When Al2ZnPd2Sc (space group P-3m1, #164) is calculated with DFT-r2SCAN, the size of the Pd NMR quadrupolar coupling CQ is 96.1 MHz, the highest pure quadrupole resonance frequency of palladium is 28.8 MHz, the electric field gradient (EFG) Vzz at zinc nuclei is -2.68 ×10²¹ V/m², the (Vxx − Vyy)/Vzz at the Zn site is 0.00, the size of the Zn NMR quadrupolar coupling CQ is 7.91 MHz and the highest pure quadrupole resonance frequency of zinc is 2.37 MHz.